crystal  space group  case  method  remark  C_Q(⁹¹Zr) [MHz]  spin density integrated over the atom's Voronoi cell [electrons]
monoclinic ZrO2  P21/c  La on Zr's site next to Y on Zr's site, charge -1, spin 1/2, about C1 symmetry, nucleus: Zr with 7 O at 2.02 to 2.37 Å, 2.08 Å from the atom with the most spin  r2SCAN on HSE06 geometries  this charge is never the stable one  -45.5  -0.015
HfZrO4  Pc  Al on Zr's site next to W on Hf's site, polar orthorhombic phase, Hf and Zr in alternate (001) planes, charge +2, spin 1/2, about C1 symmetry, nucleus: Zr with 7 O at 2.05 to 2.53 Å, 2.53 Å from the atom with the most spin  r2SCAN on HSE06 geometries  -  -37.5  -0.004